DFT results

gas-phase formation of the bare B⁺ ion via e⁻ + B(PH3) → B⁺ + PH3 + 2e⁻ was studied in CCSD(T)//ωB97X-D3(BJ) (remark: not checked against measurements; a ground state's spin is unsure), where its thermodynamic threshold energy at 0 K equals 8.61 eV.
the electron-induced heterolytic cleavage SnF(NH2)3 → Sn(NH2)3⁺ + F⁻ in the gas phase was studied in ωB97M-V//ωB97X-D3(BJ) (remark: not checked against measurements; a structure keeps a stray imaginary mode), where its thermodynamic threshold energy at 0 K equals 8.25 eV.
Within r2SCAN-D4//ωB97X-D3(BJ), the gas-phase electron-impact dissociative ionization e + Te(SiH3)2 → Te(SiH3)⁺ + SiH3 + 2e (remark: not checked against measurements) is found to have a thermodynamic threshold energy at 0 K of 11.07 eV.
Within PBE0-D3(BJ)//ωB97X-D3(BJ), the gas-phase dissociative ionization e⁻ + Htfac → CF3C(OH)CHCO + CH3⁺ + 2 e⁻ (parent molecule: trifluoroacetylacetone (enol)) is found to have a thermodynamic threshold energy at 0 K of 13.81 eV.
Within ωB97M-V//ωB97X-D3(BJ), the process InCl2(g) + e⁻ → InCl(g) + Cl⁺(g) + 2e⁻ (remark: not checked against measurements) is found to have a thermodynamic threshold energy at 0 K of 14.86 eV.
Within ωB97M-V//ωB97X-D3(BJ), the gas-phase ion-pair formation e⁻ + GeI3 → GeI2⁺ + I⁻ + e⁻ (remark: not checked against measurements) is found to have a thermodynamic threshold energy at 0 K of 7.00 eV.
Within PBE0-D3(BJ)//ωB97X-D3(BJ), the gas-phase dissociative electron attachment e⁻ + CF3CO → CF3C + O⁻ (parent molecule: trifluoroacetyl radical) (remark: not checked against measurements) is found to have a thermodynamic threshold energy at 0 K of 6.75 eV.
Within ωB97M-V//ωB97X-D3(BJ), the gas-phase dissociative electron attachment e⁻ + AlCl2(dmp) → AlCl(dmp) + Cl⁻ (dmp: 3-dimethylaminopropyl) (remark: not checked against measurements) is found to have a thermodynamic threshold energy at 0 K of 1.97 eV.
Within PBE0-D3(BJ)//ωB97X-D3(BJ), the gas-phase dissociative ionization e⁻ + Zr(NCO)(OMe)3 → Zr(OMe)3 + NCO⁺ + 2 e⁻ (remark: not checked against measurements) is found to have a thermodynamic threshold energy at 0 K of 16.90 eV.
SO2(OH)⁺ formation from gas-phase FSO3H (e⁻ + FSO3H → SO2(OH)⁺ + F + 2e⁻) (parent molecule: fluorosulfonic acid) was studied in r2SCAN-D4//ωB97X-D3(BJ) (remark: not checked against measurements), where its thermodynamic threshold energy at 0 K equals 14.02 eV.
dissociative electron attachment to gas-phase GeFI3 yielding F⁻ and GeI3 was studied in CCSD(T)//ωB97X-D3(BJ) (remark: not checked against measurements), where its thermodynamic threshold energy at 0 K equals 1.51 eV.
the gas-phase dissociative ionization e⁻ + PH2(OEt) → PH2 + OEt⁺ (rearranged) + 2 e⁻ was studied in CCSD(T)//ωB97X-D3(BJ) (remark: not checked against measurements), where its thermodynamic threshold energy at 0 K equals 9.70 eV.
Within PBE0-D3(BJ)//ωB97X-D3(BJ), the gas-phase dissociative electron attachment e⁻ + V(OH)2 → V(OH) + OH⁻ (remark: not checked against measurements) is found to have a thermodynamic threshold energy at 0 K of 3.43 eV.
the gas-phase dissociative ionization e⁻ + Hf(O)H2 → Hf(O)H⁺ (rearranged) + H + 2 e⁻ was studied in CCSD(T)//ωB97X-D3(BJ) (remark: not checked against measurements), where its thermodynamic threshold energy at 0 K equals 10.44 eV.
the process InCl2(NH2)(g) + e⁻ → InCl(NH2)(g) + Cl⁺(g) + 2e⁻ was studied in CCSD(T)//ωB97X-D3(BJ) (remark: not checked against measurements), where its thermodynamic threshold energy at 0 K equals 16.76 eV.
the gas-phase ion-pair formation e⁻ + AlH(tBu) → Al(tBu)⁺ + H⁻ + e⁻ was studied in r2SCAN-D4//ωB97X-D3(BJ) (remark: not checked against measurements), where its thermodynamic threshold energy at 0 K equals 8.33 eV.
Within B2GP-PLYP-D3(BJ)//ωB97X-D3(BJ), the gas-phase dissociative ionization e⁻ + guan → (CH3)2CHNCNCH(CH3)2⁺ + NMe2 + 2 e⁻ (parent molecule: the neutral radical of the N,N'-diisopropyl-2-dimethylamidoguanidinato ligand) (remark: not checked against measurements) is found to have a thermodynamic threshold energy at 0 K of 8.94 eV.
CuS(g) + e⁻ → Cu⁻(g) + S(g) was studied in ωB97M-V//ωB97X-D3(BJ) (remark: not checked against measurements), where its thermodynamic threshold energy at 0 K equals 1.87 eV.
the gas-phase dissociative electron attachment e⁻ + FeCpH(CO)2 → FeCp(CO)2⁻ + H was studied in B2GP-PLYP-D3(BJ)//ωB97X-D3(BJ) (remark: not checked against measurements; the double hybrid and the other functionals disagree), where its thermodynamic threshold energy at 0 K equals 0.32 eV.
the gas-phase reaction e + PdO → O⁺ + Pd + 2e was studied in r2SCAN-D4//ωB97X-D3(BJ) (remark: not checked against measurements), where its thermodynamic threshold energy at 0 K equals 16.65 eV.
Within B2GP-PLYP-D3(BJ)//ωB97X-D3(BJ), gas-phase negative ion formation via e⁻ + TeO2Cl2 → TeO2Cl⁻ + Cl (remark: not checked against measurements) is found to have a thermodynamic threshold energy at 0 K of -2.31 eV.
Within B2GP-PLYP-D3(BJ)//ωB97X-D3(BJ), the gas-phase dissociative electron attachment e⁻ + ZrCp(OH)3 → Zr(OH)3⁻ + Cp (remark: not checked against measurements) is found to have a thermodynamic threshold energy at 0 K of 3.78 eV.
Within ωB97M-V//ωB97X-D3(BJ), the gas-phase dissociative electron attachment e⁻ + Mo(EtCp)2H → Mo(EtCp)H + EtCp⁻ (remark: not checked against measurements; a ground state's spin is unsure) is found to have a thermodynamic threshold energy at 0 K of 3.33 eV.
the gas-phase dissociative ionization e⁻ + Hf(NEt2) → Hf + NEt2⁺ (rearranged) + 2 e⁻ was studied in r2SCAN-D4//ωB97X-D3(BJ) (remark: not checked against measurements; an atom's spin-orbit lowering may be too small), where its thermodynamic threshold energy at 0 K equals 9.06 eV.
the gas-phase dissociative ionization e⁻ + WCpH2 → WCpH + H⁺ + 2 e⁻ was studied in ωB97M-V//ωB97X-D3(BJ) (remark: not checked against measurements; a ground state's spin is unsure), where its thermodynamic threshold energy at 0 K equals 16.56 eV.
Within CCSD(T)//ωB97X-D3(BJ), the reaction ZnCl2(PH3)(g) + e⁻ → ZnCl2(g) + PH3⁺(g) + 2e⁻ (remark: not checked against measurements) is found to have a thermodynamic threshold energy at 0 K of 10.20 eV.
the gas-phase ion-pair formation e⁻ + InMe2Et → InMe2⁺ + C2H5⁻ + e⁻ was studied in PBE0-D3(BJ)//ωB97X-D3(BJ) (remark: not checked against measurements), where its thermodynamic threshold energy at 0 K equals 8.54 eV.
Within CCSD(T)//ωB97X-D3(BJ), the gas-phase ion-pair formation e⁻ + CFBrI → CBrI⁺ + F⁻ + e⁻ (remark: not checked against measurements) is found to have a thermodynamic threshold energy at 0 K of 9.29 eV.
the gas-phase dissociative electron attachment e⁻ + SiMe2(CF3) → SiMe(CF3)⁻ + CH3 was studied in B2GP-PLYP-D3(BJ)//ωB97X-D3(BJ) (remark: not checked against measurements), where its thermodynamic threshold energy at 0 K equals 1.36 eV.
the electron-induced heterolytic cleavage WOS → WO⁺ + S⁻ in the gas phase was studied in B2GP-PLYP-D3(BJ)//ωB97X-D3(BJ) (remark: not checked against measurements; a ground state's spin is unsure), where its thermodynamic threshold energy at 0 K equals 10.82 eV.
Within B2GP-PLYP-D3(BJ)//ωB97X-D3(BJ), P(O)H⁺ formation from gas-phase PO2H (e⁻ + PO2H → P(O)H⁺ + O + 2e⁻) (remark: not checked against measurements) is found to have a thermodynamic threshold energy at 0 K of 16.08 eV.
SiClBr⁺ formation from gas-phase SiClBrI (e⁻ + SiClBrI → SiClBr⁺ + I + 2e⁻) was studied in r2SCAN-D4//ωB97X-D3(BJ) (remark: not checked against measurements), where its thermodynamic threshold energy at 0 K equals 10.87 eV.